dehydrated amorphous SiO₂ surface exposing strained silicon atoms and bearing 1.4 free OH groups per square nanometer, C atom (in CH3O; bonded to 3 H and O) of reacted SiPh(OMe)3 (split into C8H11O2Si (on O) and CH3O (on Si)), coverage 0.69 × 10¹⁴ cm⁻² by PBEsol ΔSCF on r²SCAN+rVV10 geometries (remark: not checked against measurements; one small patch, and a learned potential made the glass; the surface is metastable, as it has a lower form; other products may be lower) -> core-level C 1s binding-energy shift (relative to C bonded to 3 H and O in gaseous SiPh(OMe)3) -0.55 eV
(2×2)-O/Ru(0001) (0.25 ML, hcp hollow), C atom (bonded to 2 C and N) of intact adsorbed aniline, coverage 0.99 × 10¹⁴ cm⁻² by r²SCAN ΔSCF on r²SCAN+rVV10 geometries (remark: not checked against measurements) -> core-level C 1s binding-energy shift (relative to C bonded to N and 2 C in gaseous aniline, after adding the adsorbate-free surface's work function) -0.69 eV, initial-state part of the C 1s shift (relative to C bonded to N and 2 C in gaseous aniline, after adding the adsorbate-free surface's work function) 1.37 eV, final-state (screening) part of the C 1s shift (relative to C bonded to N and 2 C in gaseous aniline, after adding the adsorbate-free surface's work function) -2.06 eV
surface-hydroxylated m-HfO₂(1̄11) (2.3 OH_t and 2.3 OH_br per nm²), C atom (bonded to 3 H and Ga; C-Ga 1.97 Å) of intact adsorbed GaMe3, coverage 0.76 × 10¹⁴ cm⁻² by r²SCAN ΔSCF on r²SCAN+rVV10 geometries (remark: not checked against measurements) -> ΔBE(C 1s) vs. C bonded to 3 H and Ga in GaMe3(g) -1.25 eV, initial-state part of the C 1s shift (relative to C bonded to 3 H and Ga in gaseous GaMe3) -0.37 eV, final-state (screening) part of the C 1s shift (relative to C bonded to 3 H and Ga in gaseous GaMe3) -0.88 eV
clean (110) surface of molybdenum, C atom (bonded to H and 2 C, and to 3 Mo of the surface; one of 2 alike) of intact adsorbed MgCp2, coverage 0.89 × 10¹⁴ cm⁻² by RPBE ΔSCF on r²SCAN+rVV10 geometries (remark: not checked against measurements; partly dissociated, with a bond stretched by over 18%) -> core-level C 1s binding-energy shift (relative to C bonded to H, 2 C and Mg in gaseous MgCp2, after adding the adsorbate-free surface's work function) -0.78 eV
hydroxylated (0001) surface of α-Al₂O₃ with a bridging OH density of 15.3 nm⁻², C atom (in C6H17HfN2O; bonded to 3 H and N; one of 2 alike) of the adsorbed product of the step O-Hf(NEtMe)3* + H2O → O-Hf(NEtMe)2(OH)* + HNEtMe (earlier: Hf(NEtMe)4 binds at O-H and loses NEtMe as HNEtMe), coverage 0.73 × 10¹⁴ cm⁻² by PBEsol ΔSCF on r²SCAN+rVV10 geometries (remark: not checked against measurements; the product may have lower forms) -> carbon 1s core-level shift (CLS) from the C site with 3 H and one N as nearest neighbours in an isolated Hf(NEtMe)4 molecule -1.25 eV